Computed values

ZrWSn₂S₈ (No. 12) by r2SCAN => volume 23.6 Å³/atom
C₈H₂₀AsLiO₄ (No. 15), at 12 GPa by mTASK => magnetic moment 0.06 μB/atom